Hf3Se8Sn in C2/m | DFT (LDA) | formation energy per atom -0.94 eV per atom
GeSi in P63/mmc | AM05 | formation energy per atom 0.26 eV per atom